Computed values

At the HISS level, F on O's site in amorphous In-Zn oxide (In:Zn = 5:1) (remark: a learned potential made the glass; not checked against measurements; the sites that gave a value needn't be typical; some of the neutral vacancies are shallow in r2SCAN, and may ionise in a larger cell) shows a standard deviation over sites of the Fermi level, counted upwards from the conduction band minimum, at which the ion takes two electrons and parts into a neutral O vacancy and a distant ion (charge +1) of 0.48 eV.
At the DD-PBE0 level, Cl on O's site in amorphous In-Ga-Zn oxide (In:Ga:Zn = 4:2:3) (remark: a learned potential made the glass; not checked against measurements; some of the neutral vacancies are shallow in r2SCAN, and may ionise in a larger cell) shows a standard deviation over sites of the Fermi level, counted upwards from the conduction band minimum, at which the ion takes two electrons and parts into a neutral O vacancy and a distant ion (charge +1) of 0.16 eV.